Computed values

Se3S (space group P1, #1) by rSCAN (remark: doubtful: it includes the strain energy of another functional's geometry) => mixing energy relative to S and Se in the C2221 structure 15.29 meV atom⁻¹
Se5S3 (space group P1) by Hartree-Fock (remark: doubtful: it includes the strain energy of another functional's geometry) => mixing energy relative to S and Se in the C2221 structure 17.48 meV atom⁻¹